Calculated properties

| compound | space group | theory | result |
|---|---|---|---|
| LuOF | P4/nmm | HSE06 | computed energy gap 6.20 eV |
| Pd₅Be₂Tl | P4/mmm | r²SCAN | bulk elastic modulus 158 GPa |
| Mg3Be2Te5 | P21 | HSE06 | computed energy gap 3.35 eV |
| CeFeB₂ | Pnma | r²SCAN | bulk elastic modulus 173 GPa |
| CaMn₂PN₄ | I-42m | r²SCAN | net magnetic moment μ 0.00 Bohr magnetons per atom |
| Ta₂SiB₂ | P4/mbm | PBE | crystal density 11.86 g/cm3; decomposition energy ΔE_d (compound minus competing phases) 321 meV atom⁻¹; cohesion energy 7.03 eV atom⁻¹; N(E_F) 0.62 per eV per atom |
| In2GaF5 | P4/mmm | r²SCAN | volume 18.6 Å^3/atom |
| ScCoSn | P63mc | r²SCAN | formation energy per atom -0.42 eV atom⁻¹ |
| LiNiI₃ | R3c | r²SCAN | net magnetic moment μ 0.00 Bohr magnetons per atom |
| Sr₂ScTaO₆ | I4/m | r²SCAN | volume 13.1 Å^3/atom |
| Cu₃VSe₄ | P-43m | PBE | volume 22.4 Å^3/atom |
| LiAgAl₂S₄ | Pmn2₁ | r²SCAN | computed minimum direct band gap 3.02 eV |
| T2-MgAl₂C₂ | P-3m1 | r2SCAN, on the structure from r2SCANh | ion-clamped dielectric constant from the r2SCAN meta-GGA 7.25 |
| BaGdMnAsTe₂ | Cmcm | r²SCAN | crystal density 6.09 g/cm3; cohesion energy 4.26 eV atom⁻¹ |
| BaPb₂Cl₆ | P-3m1 | r2SCAN+rVV10 | crystal density 4.79 g/cm3; decomposition energy ΔE_d (compound minus competing phases) 33 meV atom⁻¹; cohesion energy 3.76 eV atom⁻¹ |
| K₂In₄O₇ | P-31m | r²SCAN | net magnetic moment μ 0.00 Bohr magnetons per atom |
| Re2Se3S | P-1 | r²SCAN | electronic dielectric permittivity ε_el (r2SCAN meta-GGA) 11.58 |
| BaCoTeO₆ | P312 | r2SCAN+U | crystal density 5.38 g/cm3; decomposition energy ΔE_d (compound minus competing phases) 3 meV atom⁻¹ |
| AcNbO₄ | P2/c | r²SCAN | volume 14.8 Å^3/atom |
| CsNbBr₃ | P6₃/mmc | r²SCAN | formation energy per atom -1.40 eV atom⁻¹ |
| VO | Pmmn | PBE | computed minimum direct band gap 0.81 eV |
| UV₂O₆ | P-31m | r2SCAN+rVV10 | maximum local moment m_max 1.14 μB; μ_0M 0.46 T; absolute value of the spin polarization at E_F 100 % |
| Na₂HgO₂ | I4/mmm | DD-r2SCANH with spin-orbit coupling | computed energy gap 4.10 eV |
| Cu2Cd3Se4 | P-42m | r2SCAN+rVV10 | volume 26.2 Å^3/atom |